Computed values

Zn3Hg2CdS6 in P3m1, Ga substitutional on Zn (Ga_Zn) (site 2 of 3), 1 out of 9 by PBEsol (remark: doubtful) -> substitution energy 1.02 eV
SbSeCl in C2/m by HISS (remark: doubtful) -> electron band mass 0.38 mₑ
NiBa3O4 in R-3c, H substitutional on O (H_O) (next to 1 Ni), 1 out of 16 by r2SCAN -> M_tot per cell 7 μ_B, highest spin magnetic moment among all atomic sites 1.392 μ_B
TiAu2Zn2 in Cmcm, (001) surface, 6.5 Å film by rev-vdW-DF2 -> work function Φ 4.61 eV
Sn3Ge2Se10 in C2/m, isolated sheet, 2-layer by HSE06+D3(BJ) -> calculated lowest direct bandgap 0.879 eV
Rh3Nb2Ta in P4/mmm, neutral Ta monovacancy (V_Ta), simulation box of 24 atoms by LDA -> average DOS within approximately ±0.4 eV of the Fermi level 0.767 states/eV per atom
orthorhombic CuGeO3, Bi substitutional on Ge (Bi_Ge), with 12.5% bismuth by r²SCANh (remark: not the ground state) -> calculated occupied-unoccupied gap 1.181 eV, M_tot per cell 7 μ_B, highest spin magnetic moment among all atomic sites 0.730 μ_B
CuNbHfSi2 in C2/m by r2SCAN -> average DOS within approximately ±0.4 eV of the Fermi level 0.256 states/eV per atom
In4Ag2PdLa in R-3m, neutral In monovacancy (V_In) (4-fold site), simulation box of 32 atoms by HSE06 -> average DOS within approximately ±0.4 eV of the Fermi level 0.370 states/eV per atom
ZnPbTe2 in R3m by HSE06+D3 -> average volume per atom 35.2 Å3/atom
Hf2TaGe6 in C222, neutral Hf vacancy, 36-atom cell, from the pure elements by PBEsol -> energy of formation 3.63 eV
CuPdSrAsSb in P4/nmm by PBEsol -> bulk elastic modulus 84 GPa